When the reaction SiF4(g) → SiF3* + F* (dissociative adsorption) at the two atoms of one dimer (bare Si and bare Si) on H-terminated Si(001)-2×1 (except at the reaction site) (2.36 nm² cell) is calculated with HSE06-D3(BJ)//r2SCAN+rVV10 (remark: not checked against measurements), the energy of adsorption of the unreacted species (exothermic taken as negative) is -0.31 eV and the reaction energy ΔE (separated reactants → product) is -2.04 eV.